First-principles data

Task: estimate the AM05 result for Mn3FeV2Al2 (space group Fmmm) (remark: doubtful: it includes the strain energy of another functional's geometry).
Answer: E<sub>form</sub> -0.31 eV/atom

Q: What does hybrid DFT (HSE06) give for Hf<sub>3</sub>Ni (space group #63) (remark: doubtful: it includes the strain energy of another functional's geometry)?
A: The E<sub>form</sub> is -0.21 eV/atom.

Q: What does MACE-MPA-0 (machine-learned potential) give for Cu8FeCo (space group Cmmm)?
A: The E<sub>form</sub> is 0.05 eV/atom.

Task: estimate the DFT (r2SCAN) result for La<sub>2</sub>NiPdZn (space group #44).
Answer: E<sub>form</sub> -0.52 eV/atom

Q: What does DFT-PBEsol give for ordered Ga<sub>0.625</sub>Al<sub>0.375</sub>P (space group #160)?
A: The E<sub>form</sub> is -0.47 eV/atom.

Task: estimate the DFT-PBEsol result for HfV<sub>2</sub>N (space group #129).
Answer: E<sub>form</sub> -0.95 eV/atom

Q: What does BEEF-vdW give for AlCo<sub>3</sub>Ag (space group #160)?
A: The E<sub>form</sub> is 0.11 eV/atom.

Task: estimate the RPA@r²SCAN result for Mn5Ni (space group Amm2).
Answer: E<sub>form</sub> 0.03 eV/atom

Task: estimate the MS2 result for LaAu<sub>2</sub>Hg<sub>2</sub> (space group #139).
Answer: E<sub>form</sub> -0.50 eV/atom

Task: estimate the DFT-PBEsol result for V<sub>2</sub>WO<sub>8</sub> (space group #1) (P1 order with 30% unlike pairs).
Answer: E<sub>form</sub> -2.26 eV/atom

Q: What does r²SCAN+rVV10 give for W<sub>2</sub>Ru (space group #139)?
A: The E<sub>form</sub> is 0.27 eV/atom.

Task: estimate the PET-OMat-S (machine-learned potential) result for TlCuGa<sub>2</sub>Te<sub>4</sub> (space group #121).
Answer: E<sub>form</sub> -0.17 eV/atom